First-principles data

vtms adsorbed on Al/Cu-terminated θ-CuAl2(101), vtms: vinyltrimethylsilane, SiC5H12
functional: rev-vdW-DF2
remark: this method missed its lab check
adsorption energy E_ads (negative = bound): -0.89 eV
formation energy (gas-phase references: CH4, SiH4, H2): 2.25 eV

Ti(NMe2)4 adsorbed on bare rutile SnO2(110), coverage 0.78 per nm², intact
functional: ωB97M-V//r2SCAN+rVV10
remark: not checked against measurements; depends on the slab's thickness; at best metastable, as a reacted form is lower in r2SCAN+rVV10
adsorption energy (negative if bound): -2.81 eV

Si2Cl6 on Si-terminated NiSi2(111) with 15.6 Ni atoms per nm² preadsorbed, 1.15 nm² cell
functional: rev-vdW-DF2
remark: this method missed its lab check on clean surfaces
adsorption energy E_ads (negative = bound): -1.02 eV

Si2Cl6 adsorbed on the Cl-precovered (6.5 nm⁻²), Si-terminated (112) surface of tetragonal MoSi2, 1.24 nm² cell
functional: rev-vdW-DF2
remark: this method missed its lab check on clean surfaces; the surface itself rearranges; may include a further rebuilding of the surface
adsorption energy E_ads (negative = bound): -0.51 eV
adsorption energy relative to that on the clean surface (positive = destabilized): 0.07 eV